Simulation summary

Task: estimate the RPBE result for Co2GaAs in Pmm2 (compare: mixture).
Answer: volume in RPBE 14.36 Å³ per atom and formation energy in RPBE -0.176 eV per atom

Task: estimate the RPBE result for SrCu9Zn4 in I4/mcm (compare: mixture).
Answer: volume in RPBE 15.45 Å³ per atom and formation energy in RPBE -0.114 eV per atom

Q: What does RPBE give for Ni3InGe2 in P6/mmm (compare: mixture)?
A: The volume in RPBE is 15.67 Å³ per atom and the formation energy in RPBE is -0.252 eV per atom.

Q: What does RPBE give for Mg5Al6O14 in C2/m (compare: mixture)?
A: The volume in RPBE is 10.00 Å³ per atom and the formation energy in RPBE is -2.679 eV per atom.